DFT results

Q: What does r²SCAN+rVV10 give for LiMgSn (space group F-43m, no. 216)?
A: The density is 3.39 g/cm3, the energy relative to competing phases is 263 meV atom⁻¹, the cohesive energy is 2.37 eV per atom and the electronic density of states at the Fermi level N(EF) is 0.46 per eV per atom.

Task: estimate the phonons alone in r²SCAN, at 300 K result for WC-type RuB (spin-orbit: if heavy).
Answer: r2SCAN electron-phonon resistivity at 300 K, SOC-corrected where applicable 6.58 uOhm cm and electronic mean free path ℓ at T = 300 K from r²SCAN, with any spin–orbit coupling correction included 16.7 nm

Q: What does r2SCAN meta-GGA give for the (10-11) surface plane of Tc4C (space group R-3m, no. 166)?
A: The workfunction is 4.4 eV.

Task: estimate the HSE06 hybrid DFT result for CsDySiS4 (space group P2_12_12_1, no. 19) (remark: 4f levels left out).
Answer: calculated direct band gap 3.95 eV

Task: estimate the r²SCAN+U result for MgAl2TiO6 (space group R3, no. 146).
Answer: B0 217 GPa

Task: estimate the HSE06 hybrid DFT result for RuRh2Si4 (space group I4_1/a, no. 88).
Answer: calculated direct band gap 0.36 eV

Task: estimate the r²SCAN+D4 result for the (0001) surface plane of HfS2 (space group P6_3/mmc, no. 194).
Answer: E_vac − E_VBM 7.0 eV

Q: What does B3LYP give for SnBrF (space group Pnma, no. 62)?
A: The formation energy per atom is -1.7 eV per atom.

Q: What does r²SCAN+rVV10 give for BaAu2S2 (space group I4_1/amd, no. 141)?
A: The formation energy per atom is -1.1 eV per atom.

Q: What does HSE06 hybrid DFT give for Bi4O4SeCl2 (space group I4/mmm)?
A: The calculated direct band gap is 2.34 eV, the density is 8.23 g/cm3 and the energy relative to competing phases is 7 meV atom⁻¹.

Task: estimate the phonons alone in r²SCAN, at 300 K result for ZrRhIn (space group P-62m, no. 189).
Answer: electron mean free path λ at 300 K (r2SCAN) 2.3 nm

Q: What does r2SCAN meta-GGA give for HfReB4 (space group Pbam)?
A: The formation energy per atom is -0.6 eV per atom.

Task: estimate the rev-vdW-DF2 result for 1T-TaSe2.
Answer: density 8.61 g/cm3, energy relative to competing phases 19 meV atom⁻¹ and electronic density of states at the Fermi level N(EF) 0.52 per eV per atom
When TaSe2 (P-3m1) is measured, the density is 8.569 g/cm³ (1T).

Q: What does a fit to the RPA's screening (on r²SCAN's bands) give for LuGeSe3 (space group P-31m, no. 162)?
A: The inverse screening length μ is 1.23 Å⁻¹.

Q: What does r²SCAN+rVV10 give for InSbO3 (space group Pnma)?
A: The orientation-averaged dn/dp is 0.88 10⁻³ per GPa, the largest stress-optical coefficient is 3.33 per TPa, the maximum acousto-optic figure of merit M2 for longitudinal waves is 0.53 10⁻¹⁵ s³/kg and the maximum n⁷p²/(ρv) for Brillouin scattering is 39.0 10⁻⁹ m² s/kg.

Q: What does r2SCAN meta-GGA give for La2SnS5 (space group Pbam, no. 55)?
A: The formation energy per atom is -1.8 eV per atom.